First-principles data

| formula | space group | system | functional | remark | result |
|---|---|---|---|---|---|
| cubic MoMnFeAl | F-43m, #216 | - | r²SCAN | - | formation energy -0.06 eV per atom |
| monoclinic Hf$_{3}$S$_{3}$Se$_{2}$Te | Cm, #8 | - | PET-OMAD-S (machine-learned potential) | doubtful: it includes the strain energy of another functional's geometry | formation energy -1.23 eV per atom |
| tetragonal CoTi$_{2}$Si$_{2}$ (1 0 0) surface | P4/mbm, #127 | 8.8 Å slab | HSEsol | - | theoretical band gap 0.00 eV |
| rhombohedral AlB$_{3}$P$_{4}$ | R3m, #160 | - | r²SCAN+D3(BJ) | - | theoretical gap between filled and empty levels 0.071 eV |